{"compound": "gas-phase reaction AlHMe2 + HF → AlHMeF + CH4", "method": "transition-state theory on r²SCAN-D4//PBE0-D3(BJ)", "remark": "not checked against measurements; the reactants first form a complex; the barrier from the reactants' complex may be much higher; at the collision or kT/h limit", "base-10 logarithm of the per-molecule reaction rate in s⁻¹ at 200 °C and p(co-reactant) = 100 Pa": 7.0}
{"compound": "gas-phase reaction Sr(dmap)2 + H2O → Sr(OH)(dmap) + Hdmap", "system": "dmap: 1-dimethylamino-2-propoxo", "method": "transition-state theory on PBE0-D3(BJ)", "remark": "not checked against measurements; the saddle lies below the separated products; the reactants first form a complex; the barrier from the reactants' complex may be much higher", "base-10 logarithm of the per-molecule reaction rate in s⁻¹ at 200 °C and p(co-reactant) = 100 Pa": 5.2, "base-10 logarithm of the per-molecule reaction rate in s⁻¹ at 300 °C and p(co-reactant) = 100 Pa": 6.0, "base-10 logarithm of the per-molecule reaction rate in s⁻¹ at 400 °C and p(co-reactant) = 100 Pa": 6.6}
{"compound": "the gas-phase reaction NbF5 + H2 → NbHF4 + HF", "method": "transition-state theory on CCSD(T)//PBE0-D3(BJ)", "remark": "not checked against measurements", "base-10 logarithm of the per-molecule reaction rate in s⁻¹ at 200 °C and p(co-reactant) = 100 Pa": -12.6, "base-10 logarithm of the per-molecule reaction rate in s⁻¹ at 300 °C and p(co-reactant) = 100 Pa": -9.7, "base-10 logarithm of the per-molecule reaction rate in s⁻¹ at 400 °C and p(co-reactant) = 100 Pa": -7.6}
{"compound": "gas-phase reaction RuCp2 + NH3 → RuCp(NH2) + CpH", "method": "transition-state theory on PBE0-D3(BJ)", "remark": "not checked against measurements; the saddle lies below the separated products; the barrier from the reactants' complex may be much higher", "base-10 logarithm of the per-molecule reaction rate in s⁻¹ at 200 °C and p(co-reactant) = 100 Pa": -22.7, "base-10 logarithm of the per-molecule reaction rate in s⁻¹ at 300 °C and p(co-reactant) = 100 Pa": -17.0, "base-10 logarithm of the per-molecule reaction rate in s⁻¹ at 400 °C and p(co-reactant) = 100 Pa": -13.6}
{"compound": "gas-phase reaction Mo(NEt2)6 + NH3 → Mo(NH2)(NEt2)5 + HNEt2", "method": "transition-state theory on r²SCAN-D4//PBE0-D3(BJ)", "remark": "not checked against measurements; a species has a lower, rearranged form; the barrier from the reactants' complex may be much higher", "base-10 logarithm of the per-molecule reaction rate in s⁻¹ at 200 °C and p(co-reactant) = 100 Pa": -30.1, "base-10 logarithm of the per-molecule reaction rate in s⁻¹ at 300 °C and p(co-reactant) = 100 Pa": -24.5, "base-10 logarithm of the per-molecule reaction rate in s⁻¹ at 400 °C and p(co-reactant) = 100 Pa": -20.6}
{"compound": "gas-phase reaction As(OMe)3 + NH3 → As(NH2)(OMe)2 + MeOH", "method": "transition-state theory on ωB97M-V//PBE0-D3(BJ)", "remark": "not checked against measurements; the barrier from the reactants' complex may be much higher", "base-10 logarithm of the per-molecule reaction rate in s⁻¹ at 200 °C and p(co-reactant) = 100 Pa": -12.9, "base-10 logarithm of the per-molecule reaction rate in s⁻¹ at 300 °C and p(co-reactant) = 100 Pa": -10.3, "base-10 logarithm of the per-molecule reaction rate in s⁻¹ at 400 °C and p(co-reactant) = 100 Pa": -8.4}
{"compound": "gas-phase reaction ZnEt2 + HF → ZnEtF + C2H6", "method": "transition-state theory on ωB97M-V//PBE0-D3(BJ)", "remark": "not checked against measurements; the barrier from the reactants' complex may be much higher", "base-10 logarithm of the per-molecule reaction rate in s⁻¹ at 200 °C and p(co-reactant) = 100 Pa": -0.6, "base-10 logarithm of the per-molecule reaction rate in s⁻¹ at 300 °C and p(co-reactant) = 100 Pa": 0.1, "base-10 logarithm of the per-molecule reaction rate in s⁻¹ at 400 °C and p(co-reactant) = 100 Pa": 0.5}
{"compound": "gas-phase reaction SiMe3(NC4H8) + NH3 → SiMe3(NH2) + pyrrolidine", "system": "NC4H8: pyrrolidino", "method": "transition-state theory on ωB97M(2)//PBE0-D3(BJ)", "remark": "not checked against measurements; the barrier from the reactants' complex may be much higher", "base-10 logarithm of the per-molecule reaction rate in s⁻¹ at 200 °C and p(co-reactant) = 100 Pa": -13.4, "base-10 logarithm of the per-molecule reaction rate in s⁻¹ at 300 °C and p(co-reactant) = 100 Pa": -10.7, "base-10 logarithm of the per-molecule reaction rate in s⁻¹ at 400 °C and p(co-reactant) = 100 Pa": -8.8}
{"compound": "gas-phase reaction Ge(OEt)4 + NH3 → Ge(NH2)(OEt)3 + EtOH", "method": "transition-state theory on ωB97M(2)//PBE0-D3(BJ)", "remark": "not checked against measurements; the barrier from the reactants' complex may be much higher", "base-10 logarithm of the per-molecule reaction rate in s⁻¹ at 200 °C and p(co-reactant) = 100 Pa": -6.8, "base-10 logarithm of the per-molecule reaction rate in s⁻¹ at 300 °C and p(co-reactant) = 100 Pa": -5.2, "base-10 logarithm of the per-molecule reaction rate in s⁻¹ at 400 °C and p(co-reactant) = 100 Pa": -4.1}
{"compound": "gas-phase reaction Mg(EtCp)2 + H2O → Mg(EtCp)(OH) + EtCpH", "method": "transition-state theory on r²SCAN-D4//PBE0-D3(BJ)", "remark": "not checked against measurements; the saddle lies below the separated products; the barrier from the reactants' complex may be much higher", "base-10 logarithm of the per-molecule reaction rate in s⁻¹ at 200 °C and p(co-reactant) = 100 Pa": 2.4, "base-10 logarithm of the per-molecule reaction rate in s⁻¹ at 300 °C and p(co-reactant) = 100 Pa": 2.4, "base-10 logarithm of the per-molecule reaction rate in s⁻¹ at 400 °C and p(co-reactant) = 100 Pa": 2.5}
{"compound": "gas-phase reaction Ge(OMe)4 + H2O → Ge(OH)(OMe)3 + MeOH", "method": "transition-state theory on PBE0-D3(BJ)", "remark": "not checked against measurements; the barrier from the reactants' complex may be much higher", "base-10 logarithm of the per-molecule reaction rate in s⁻¹ at 200 °C and p(co-reactant) = 100 Pa": -3.7, "base-10 logarithm of the per-molecule reaction rate in s⁻¹ at 300 °C and p(co-reactant) = 100 Pa": -2.6, "base-10 logarithm of the per-molecule reaction rate in s⁻¹ at 400 °C and p(co-reactant) = 100 Pa": -1.9}
{"compound": "the gas-phase reaction Ti(OMe)4 + HF → TiF(OMe)3 + MeOH", "method": "transition-state theory on ωB97M(2)//PBE0-D3(BJ)", "remark": "not checked against measurements; the reactants first form a complex; the barrier from the reactants' complex may be much higher", "base-10 logarithm of the per-molecule reaction rate in s⁻¹ at 200 °C and p(co-reactant) = 100 Pa": 5.1, "base-10 logarithm of the per-molecule reaction rate in s⁻¹ at 300 °C and p(co-reactant) = 100 Pa": 4.7, "base-10 logarithm of the per-molecule reaction rate in s⁻¹ at 400 °C and p(co-reactant) = 100 Pa": 4.4}
{"compound": "the gas-phase reaction GaBr3 + H2O → GaBr2(OH) + HBr", "method": "transition-state theory on ωB97M-V", "remark": "not checked against measurements; the saddle lies below the separated products; the barrier from the reactants' complex may be much higher", "base-10 logarithm of the per-molecule reaction rate in s⁻¹ at 200 °C and p(co-reactant) = 100 Pa": -1.6, "base-10 logarithm of the per-molecule reaction rate in s⁻¹ at 300 °C and p(co-reactant) = 100 Pa": -0.7, "base-10 logarithm of the per-molecule reaction rate in s⁻¹ at 400 °C and p(co-reactant) = 100 Pa": -0.1}
{"compound": "gas-phase reaction ZrCp(NMe2)3 + H2O → ZrCp(NMe2)2(OH) + HNMe2", "method": "transition-state theory on ωB97M(2)//PBE0-D3(BJ)", "remark": "not checked against measurements; the reactants first form a complex; the barrier from the reactants' complex may be much higher", "base-10 logarithm of the per-molecule reaction rate in s⁻¹ at 200 °C and p(co-reactant) = 100 Pa": 1.9, "base-10 logarithm of the per-molecule reaction rate in s⁻¹ at 300 °C and p(co-reactant) = 100 Pa": 1.9, "base-10 logarithm of the per-molecule reaction rate in s⁻¹ at 400 °C and p(co-reactant) = 100 Pa": 1.9}
{"compound": "gas-phase reaction Rh(Me-amd)(C2H4)2 + H2 → RhH(C2H4)2 + HMe-amd", "system": "Me-amd: N,N'-dimethylacetamidinato", "method": "transition-state theory on CCSD(T)//PBE0-D3(BJ)", "remark": "not checked against measurements; the saddle lies below the separated products; oxidative addition wasn't searched", "base-10 logarithm of the per-molecule reaction rate in s⁻¹ at 200 °C and p(co-reactant) = 100 Pa": -5.4, "base-10 logarithm of the per-molecule reaction rate in s⁻¹ at 300 °C and p(co-reactant) = 100 Pa": -3.9, "base-10 logarithm of the per-molecule reaction rate in s⁻¹ at 400 °C and p(co-reactant) = 100 Pa": -2.9}
{"compound": "gas-phase reaction Ir(MeCp)(C2H4)2 + NH3 → Ir(NH2)(C2H4)2 + MeCpH", "method": "transition-state theory on ωB97M-V//PBE0-D3(BJ)", "remark": "not checked against measurements; the saddle lies below the separated products; the barrier from the reactants' complex may be much higher", "base-10 logarithm of the per-molecule reaction rate in s⁻¹ at 200 °C and p(co-reactant) = 100 Pa": -17.2, "base-10 logarithm of the per-molecule reaction rate in s⁻¹ at 300 °C and p(co-reactant) = 100 Pa": -13.9, "base-10 logarithm of the per-molecule reaction rate in s⁻¹ at 400 °C and p(co-reactant) = 100 Pa": -11.6}